When hexagonal Be1 C1 Zr1 (P6₃/mmc) is calculated with r2SCAN, the phonon-limited resistivity at 300 K along the best direction in r2SCAN is 6.80 μΩ cm, the ratio of the highest to the lowest resistivity by direction in r2SCAN is 1.27, the phonon-limited resistivity at 77 K by Ziman's formula in r2SCAN is 0.45 μΩ cm, the rise of the phonon-limited resistivity with temperature at 300 K is 0.473 % per K, the Drude lifetime of the electrons at 300 K in r2SCAN is 34.7 fs and the plasma energy in r2SCAN is 4.39 eV.